DFT results

According to HSE, an O vacancy near the interface of HfO2/SiO2 on Si(001) (0.2 Å into the Si from interface 4, the lower (001) face of Si against SiO2, at a site bonded to 2 Si) (remark: one site in one model; this method missed its lab check) has an isotropic 29Si hyperfine parameter at the most spin-polarized atom in charge state -1 of -405.9 MHz.
At the scalar-relativistic r2SCAN level, a neutral H atom interacting with a neutral Xe atom in vacuum (lowest electronic state found, spin-unrestricted) shows a 2M_S at R = 0.25 Å of 1, a 2M_S at R = 0.3 Å of 1, a 2M_S at R = 0.35 Å of 1, a 2M_S at R = 0.4 Å of 1, a 2M_S at R = 0.45 Å of 1 and a 2M_S at R = 0.5 Å of 1.
According to r2SCAN+rVV10//rev-vdW-DF2, MoNBr2 adsorbed on Mo/N-terminated β-Mo2N(001) (remark: the same calculation in rev-vdW-DF2 missed its lab check; some starts fell apart, so it may be short-lived) has a formation energy w.r.t. Mo(s) + HBr(g) + NH3(g) + H2(g) of -3.43 eV.
At the HSE06 on r2SCAN geometries level, an O atom (bonded to 2 In and 1 Ga; 3.06 Å from the defect) at interstitial H (charge -1; as a hydroxyl; nearest metals In at 2.6 Å, Ga at 2.7 Å, In at 2.7 Å, In at 2.7 Å and In at 2.8 Å) in amorphous In-Ga-Zn oxide (In:Ga:Zn = 10:1:1) (remark: such values missed their lab check; a learned potential made the glass; it may ionize in a larger cell; metals trap two of the electrons, and in HSE06 such forms are almost never as stable as charge +1) shows an electric quadrupole coupling constant C_Q of the O-17 nucleus of -3.54 MHz.
At the r2SCAN-D4//ωB97X-D3(BJ) level, the gas-phase ion-pair formation e⁻ + BiPh2 → BiPh⁺ + Ph⁻ + e⁻ (remark: not checked against measurements) shows a 0 K thermochemical limit for the reaction of 8.48 eV.
According to r2SCAN + Boltzmann transport with a constant relaxation time, Y2Pd2In (space group P4/mbm) (r2SCAN structure) (remark: this method missed its lab check on Hall coefficients for a constant mean free path; a component's sign depends on the scattering that is assumed) has a normal Hall coefficient at 295 K (low field along a, negative for n-type conduction) of -0.348 ×10⁻¹⁰ m³/C, a low-field ordinary Hall coeff. (295 K, B ∥ c, n-type negative) of -5.04 ×10⁻¹⁰ m³/C and a direction-averaged ordinary low-field Hall coefficient RH at 295 K (negative for electrons) of -1.91 ×10⁻¹⁰ m³/C.
At the r2SCAN+rVV10 level, aniline adsorbed on bare tetragonal W2N(001), of the β-Mo2N type (1.46 nm² cell) (remark: the slab has a lower form) shows an adsorption-induced change in cell dipole moment, positive with the positive end outward of 0.24 e Å, a ΔΦ of -0.32 eV, a ZPE correction to the adsorption energy of -0.06 eV and a harmonic ΔS of adsorption at 250 °C and 1 bar of -210 J/(mol K).
According to r²SCAN, an In atom (bonded to 5 O; 3.45 Å from the defect) at interstitial H (charge +1; as a hydroxyl; nearest metals In at 2.7 Å, In at 2.7 Å, In at 2.9 Å, Ga at 2.9 Å and In at 3.0 Å) in a-In-Ga-O (cation ratio In:Ga = 1:1) (remark: such values missed their lab check, which had only other elements; a learned potential made the glass) has a ¹¹⁵In quadrupole coupling C_Q (eQV_zz/h) of 221 MHz and a quadrupolar asymmetry parameter ηQ of 0.46.
According to HSE06 on r2SCAN geometries, a Ga atom (bonded to 4 O; 3.04 Å from the defect) at interstitial H (charge -1; as H on metal; nearest metals In at 1.8 Å, Ga at 3.0 Å, Ga at 3.0 Å, In at 3.0 Å and Zn at 3.1 Å) in amorphous InGaZnO4 of low density (4.75 g/cm³) (remark: such values missed their lab check; a learned potential made the glass; usually not the lowest form at this charge) has a ⁷¹Ga quadrupolar coupling constant C_Q of -23.4 MHz.
According to vdW-DF2, CF adsorbed on bare CoSi2(111), ending in a Si-Co-Si trilayer (coverage 0.91 per nm², reacted: split into C (on Si) and F (on Si), 1 C-F bond opened) (remark: not checked against measurements; other products may be lower) has a ΔE_ads, reactive, from the gas phase (exothermic < 0) of -4.73 eV.
At the detailed balance with unit sticking on optB88-vdW//rev-vdW-DF2 level, the AlH2(acac)/Ru(0001) adsorption system (acac: acetylacetonate) (remark: the same calculation in rev-vdW-DF2 missed its lab check on binding energies) shows a log10 k_des(200 °C) in s⁻¹ of -16.7, a log10 k_des(300 °C) in s⁻¹ of -10.7 and a log10 k_des(400 °C) in s⁻¹ of -6.4.
At the HSE06 (partly with r2SCAN force constants) + T-matrix and Boltzmann transport level, a La dopant on an In site (La_In) in bixbyite indium oxide (space group Ia-3) (C2-symmetric In site, neutral, 1e20 defects/cm³) (remark: the same calculation in r2SCAN missed its lab check) shows a defect contribution to the mean phonon scattering rate at 0.5 THz of 0.018 ns⁻¹, a defect contribution to the mean phonon scattering rate at 1 THz of 0.31 ns⁻¹, a defect contribution to the mean phonon scattering rate at 1.5 THz of 2.4 ns⁻¹, a defect contribution to the mean phonon scattering rate at 2 THz of 21 ns⁻¹, a defect contribution to the mean phonon scattering rate at 3 THz of 49 ns⁻¹ and a defect contribution to the mean phonon scattering rate at 4 THz of 35 ns⁻¹.
According to r2SCAN+rVV10, the reaction O-H* + AlMe3 → O-AlMe2* + CH4 (AlMe3 = trimethylaluminium) at a full inhibitor layer of acetic acid (bound by AcOH + OH* → C2H3O2* + H2O; 3.4 per nm²), less one molecule per cell, on amorphous SiO2 surface with an OH density of 4.1 nm⁻² (1.45 nm² cell) (remark: not checked against measurements; one patch of a glass that a learned potential made; the slab has a lower form) has an apparent barrier (transition state vs. separated reactants) of -0.45 eV, a transition-state energy relative to the adsorbed state of 0.68 eV, a shift of the transition-state energy by the inhibitor, inhibited less uninhibited surface, each at its best site of 0.46 eV, a reaction energy to the adsorbed products, relative to the separated reactants of -2.16 eV and a ΔE, separated reactants → separated products of -2.01 eV.
According to r2SCAN with HSE06 band edges, a substitutional Ir dopant (Ir_Si) in diamond cubic silicon (space group Fd-3m) (with the pure elements as reservoirs) (remark: not checked against measurements) has a formation energy with the Fermi level at midgap of 0.47 eV and a q minimizing the formation energy E_f(q) at EF = Eg/2 above the VBM of 1 e.
According to r2SCAN + T-matrix and Boltzmann transport, a Zn dopant on a Cd site (Zn_Cd) in zincblende cadmium telluride (space group F-43m) (neutral) (remark: this method missed its lab check; a lower structure may have been missed; this charge state may not be the stable one) has a defect concentration for a 10% reduction in lattice thermal conductivity at 300 K of 1.2e+20 cm⁻³.
According to LAK on r2SCAN geometries, an O atom (bonded to 1 In, 1 Ga and 2 Zn at 1.90 to 2.35 Å) in In-Ga-Zn oxide (amorphous, 5:1:3 metal atomic ratio) (defect-free, quenched sample 1) (remark: such values missed their lab check; a learned potential made the glass) has an electric quadrupole coupling constant C_Q of the O-17 nucleus of -1.89 MHz.
According to r2SCAN+rVV10, free-standing graphene with a single C vacancy, at 4% biaxial tension (in a periodic sheet of 71 atoms) has a work function of 4.65 eV.
At the r2SCAN+rVV10 level, Si on B's site in h-BN (space group P63/mmc) shows a no. of unpaired e⁻ (charge +1) of 0.0, a no. of unpaired e⁻ (charge 0) of 1, a no. of unpaired e⁻ (charge -1) of 0.0 and a m_loc(Si), q = 0, PAW-sphere projection of 0.26 Bohr magnetons.
At the optB88-vdW//rev-vdW-DF2 level, the decomposition SiClF* → SiF* + Cl* over Ni-terminated δ-Ni2Si(100), indexed with b < a < c (remark: not checked against measurements) shows a ΔE of reaction with adsorbates at infinite separation of -0.09 eV.
According to RPBE, Si at the Σ5 (310)[001] symmetric tilt grain boundary in fcc Al (0.99 solute atoms per nm²) (remark: the same calculation in r2SCAN missed its lab check) has a minimum segregation energy over all sites, relative to the most stable bulk Al site (negative if bound) of -0.21 eV.
According to scalar-relativistic r2SCAN, a neutral Rb atom interacting with a neutral La atom in vacuum (lowest electronic state found, spin-unrestricted) has a 2M_S at R = 0.8 Å of 0.00, a 2M_S at R = 0.9 Å of 0.00, a 2M_S at R = 1 Å of 2, a 2M_S at R = 1.1 Å of 2, a 2M_S at R = 1.2 Å of 4 and a 2M_S at R = 1.4 Å of 4.
According to rev-vdW-DF2, NH3/Mo(321) has a d(N_ads–Mo_surf), shortest of 2.29 Å and a longest N-H bond length in the adsorbate of 1.03 Å.
At the scalar-relativistic r2SCAN level, an isolated pair of neutral Mn and Ag atoms (lowest electronic state found) shows an energy of the next electron configuration found above the lowest at 0.25 Å separation of 0.50 eV, an energy of the next electron configuration found above the lowest at 0.35 Å separation of 0.14 eV, an energy of the next electron configuration found above the lowest at 0.4 Å separation of 0.72 eV, an energy of the next electron configuration found above the lowest at 0.45 Å separation of 0.71 eV, an energy of the next electron configuration found above the lowest at 0.5 Å separation of 0.26 eV and an energy of the next electron configuration found above the lowest at 0.6 Å separation of 0.71 eV.
At the HSE06 on r2SCAN+rVV10 geometries level, ZrO2 with the monoclinic P21/c structure and 6.25% cationic substitution by Te (stress-free, one quasi-random Zr30Te2O64 cell) (remark: not checked against measurements) shows an energy referenced to the polar Pca21 structure of -67.1 meV per formula unit.